missing oxygen atom near the interface of o-Hf0.5Zr0.5O2(100) on a-SiO2, within a-SiO2, 4.4 Å beyond interface 1, first shell of 2 Si | HSE06 (remark: one site in one model; a metastable level; this method missed its lab check) | (+1/0) charge transition level above the VBM of orthorhombic Hf0.5Zr0.5O2 4.16 eV | transition level below conduction band of orthorhombic Hf0.5Zr0.5O2 (+1/0) 1.41 eV | +1/0 CTL referenced to the VBM of amorphous SiO2 4.62 eV | (+1/0) charge transition level below the CBM of amorphous SiO2 2.85 eV